Simulation summary

HSE06 run on C24H20BCs (No. 121) finished: calculated band gap = 4.78 eV
r2SCAN run on copper titanium selenide (Cu4TiSe4) (No. 121) finished: field gradient Vzz (Ti) = 0.175 ×10²¹ V/m², field gradient's asymmetry (Ti) = 0.00, quadrupole coupling size (Ti) = 1.05 MHz, highest NQR line (Ti) = 0.225 MHz, field gradient Vzz (Se) = -2.25 ×10²¹ V/m², field gradient's asymmetry (Se) = 0.29